DFT results

At the r²SCAN level, interstitial Li diffusion in HfN (space group Fm-3m) (remark: not checked against measurements) shows a barrier to long-range 3D migration of 1.54 eV and a dissolution energy of Li at the rate-limiting saddle point (reference: bulk lithium) of 6.20 eV. At the HSE06 level, diffusion of In-site Sn via In vacancies in zincblende InP (path: the lowest for long-range travel, charge -2) shows a migration energy barrier of 2.06 eV. At the PBEsol on r2SCAN geometries level, Mo migration by the vacancy mechanism in Al3Sc (space group Pm-3m) (on Al's site, paired with a vacancy of Al) (remark: not checked against measurements; activation energies built on it missed their lab check) shows a barrier to long-range 3D migration of 1.93 eV and a maximum saddle-point energy of the dopant-moving jumps, with the lowest dopant–vacancy pair as zero of 1.93 eV. According to r²SCAN, diffusion of a vacancy on the Al sublattice along the Σ3 [1-10] symmetric tilt GB with a (112) boundary plane in CsCl-type RhAl (remark: not checked against measurements) has a migration energy barrier in the [1-10] direction of 1.83 eV, a migration energy barrier in the [11-1] direction of 2.35 eV, a minimum migration barrier over directions, relative to the bulk value of -0.39 eV and a migration barrier in the easiest direction minus the bulk's, plus the segregation energy of -0.19 eV. According to PBEsol, the Ni adatom on Ni/Si-terminated fluorite NiSi2(110) (bulk-truncated surface) (remark: the same calculation in r2SCAN missed its lab check on pure metals' adatoms; a lower path may exist; this ideal face wouldn't be stable in equilibrium) has a migration barrier perpendicular to [-110] of 1.62 eV. According to PBEsol, intergranular diffusion of Al_i along the (112)[1-10] symmetric tilt CSL boundary (Σ = 3) in the CsCl-type phase of IrAl (remark: not checked against measurements) has a migration energy barrier in the [1-10] direction of 0.97 eV. According to r²SCAN, interstitial O diffusion in 4H-SiC (path: the lowest for long-range travel within one plane, charge -2) (remark: not checked against measurements) has a migration energy barrier of 3.13 eV and a pressure derivative of the migration barrier, dE_m/dP of 1.9 Å³. At the HSE06 level, interstitial Mg diffusion in diamond-cubic Ge (path: the lowest for long-range travel, charge +2) shows a migration energy barrier of 0.79 eV. At the RPBE level, diffusion of Ti-site Au via Ti vacancies in rocksalt TiN (path: the lowest for long-range travel) (remark: not checked against measurements) shows a migration energy barrier of 3.72 eV, a pressure derivative of the migration barrier, dE_m/dP of 5.6 Å³, a strain derivative of the migration barrier for biaxial strain in the (001) plane (tensile positive), minimum over orientations of -155 meV/%, a highest slope of migration energy vs. tensile biaxial strain in the (001) plane among hop orientations of -136 meV/%, a (∂E_m/∂ε)_min over orientations, uniaxial stress along [100], tension positive of -63 meV/% and a highest change in migration barrier per unit tensile strain over all orientations, uniaxial stress along [100] of -47 meV/%. According to RPBE, Al–Ca vacancy pair in Al2Ca (space group Fd-3m) (remark: the same calculation in r2SCAN missed its lab check on diffusion in compounds) has a migration energy barrier of 0.71 eV and a sum of defect formation energy and migration barrier, stoichiometric crystal at 300 °C of 3.04 eV. At the PBEsol level, interstitial Na diffusion in HfZrO4 (space group Pc) (an ordered alloy, path: the lowest for long-range travel along one line, charge +1) (remark: not checked against measurements) shows a migration energy barrier of 2.11 eV. At the optB86b-vdW on r2SCAN geometries level, Zn migration by the vacancy mechanism in NiAl (space group Pm-3m) (on Al's site, paired with a vacancy of Al) (remark: not checked against measurements; an upper bound; activation energies built on it missed their lab check) shows a barrier to long-range 3D migration of 1.87 eV and a maximum saddle-point energy of the dopant-moving jumps, with the lowest dopant–vacancy pair as zero of 1.71 eV. According to optB86b-vdW on r2SCAN geometries, interstitial Ge diffusion in TaC (space group Fm-3m) (remark: not checked against measurements) has a barrier to long-range 3D migration of 3.48 eV, a dissolution energy of Ge at the rate-limiting saddle point (reference: bulk germanium) of 12.45 eV, an E_int − E_min, with E_int for the true interstitial and E_min for the lowest-energy form, on a host site of 1.35 eV and a migration barrier for purely interstitial diffusion, without occupying a host lattice site of 2.13 eV. At the PBEsol level, a Si vacancy defect in Ru2Si (space group Pnma) (remark: the same calculation in r2SCAN missed its lab check on diffusion in compounds; its lowest form is Ru vacancy plus Ru on Si's site) shows an activation energy for migration along [100] of 2.82 eV, a diffusion activation energy Q along the a axis, defect formation plus migration, stoichiometric composition at 300 °C of 5.23 eV, an E_sp − E_unrec (∥ a), saddle point minus unreconstructed defect of 2.30 eV, a migration energy along the b axis of 1.97 eV, an E_f + E_m for diffusion along [010], stoichiometric crystal at 300 °C of 4.38 eV and a diffusion barrier along [010] with the lowest metastable state along the pathway as the energy zero of 1.58 eV. At the optB86b-vdW on r2SCAN geometries level, interstitial Mn diffusion in ZrN (space group Fm-3m) (remark: not checked against measurements) shows a barrier to long-range 3D migration of 0.41 eV and a dissolution energy of Mn at the rate-limiting saddle point (reference: bulk manganese) of 7.00 eV. At the r²SCAN level, interstitial Cu diffusion in rutile SnO2 (path: the lowest for long-range travel along one line, charge +1) (remark: not checked against measurements) shows a migration energy barrier of 0.06 eV, a pressure derivative of the migration barrier, dE_m/dP of -1.4 Å³, a slope of migration energy vs. tensile biaxial strain in the (001) plane of 29 meV/% and a strain derivative of the migration barrier for uniaxial stress along [100] (tensile strain positive) of 6 meV/%. According to PBEsol, Zn migration by the vacancy mechanism in beta-Ga2O3 (space group C2/m) (path: the lowest for long-range travel along one line, on Ga's site, paired with a vacancy of Ga, charge -4) (remark: the pair may not be bound; not checked against measurements) has a migration energy barrier of 1.99 eV. According to r²SCAN, Zn migration by the interstitial mechanism in wurtzite AlN (space group P63mc) (path: the lowest for long-range travel within one plane, charge 0) (remark: not checked against measurements) has a migration energy barrier of 0.38 eV. At the HSE06 level, interstitial N diffusion in rutile GeO2 (path: the lowest for long-range travel, charge +1) (remark: not checked against measurements) shows a migration energy barrier of 0.89 eV, a pressure derivative of the migration barrier, dE_m/dP of -0.2 Å³, a slope of migration energy vs. tensile biaxial strain in the (001) plane of -50 meV/%, a (∂E_m/∂ε)_min over orientations, uniaxial stress along [100], tension positive of -55 meV/% and a highest change in migration barrier per unit tensile strain over all orientations, uniaxial stress along [100] of 27 meV/%. According to r²SCAN, Ge migration by the vacancy mechanism in hcp Ru (space group P63/mmc) (path: the lowest for long-range travel, on Ru's site, paired with a vacancy of Ru) has a migration energy barrier of 2.05 eV. At the PBEsol level, a W vacancy defect in W5Si3 (space group I4/mcm) (remark: the same calculation in r2SCAN missed its lab check on diffusion in compounds) shows an in-plane migration energy E_m (⊥ c) of 4.53 eV, an activation energy for diffusion in the basal plane (formation + migration), stoichiometric crystal at 300 °C of 5.11 eV, a migration barrier along c of 2.80 eV and an activation energy for diffusion along c (formation + migration), stoichiometric crystal at 300 °C of 3.38 eV. According to RPBE, the Si adatom on Si-terminated A15 Mo3Si(111) (ideal cut, lowest-energy termination) (remark: the same calculation in r2SCAN missed its lab check on pure metals' adatoms; a lower path may exist; this ideal face wouldn't be stable in equilibrium) has a migration energy barrier of 1.19 eV. According to optB86b-vdW on r2SCAN geometries, vacancy-mediated Co diffusion in WC (space group P-6m2) (on the W sublattice, in a pair with one W vacancy) (remark: not checked against measurements; activation energies built on it missed their lab check) has an in-plane migration barrier, (001) plane of 3.47 eV, an upper bound on the barrier to 3D long-range migration, E_m of 4.10 eV and a maximum saddle-point energy of the dopant-moving jumps, with the lowest dopant–vacancy pair as zero of 2.49 eV. At the PBEsol level, interstitial H diffusion in zincblende GaAs (space group F-43m) (path: the lowest for long-range travel, charge -1) shows a migration energy barrier of 0.81 eV.